PBEsol+SOC run on lutetium orthovanadate (LuVO4) (C2/c), Y on the vanadium site (Y_V), 1 in every 4 substituted finished: cell spin magnetic moment = 1.996 μB, maximum spin magnetic moment on a single atom = 0.479 μB, magnitude of the largest atomic orbital magnetic moment = 0.009 μB